Calculated properties

Compound, Symmetry, Case, Method, ΔE_LDA vs. competing-phase mixture [meV per atom]
NiLi2F4, No. 139, compare: mixture, LDA against the same mixture, 30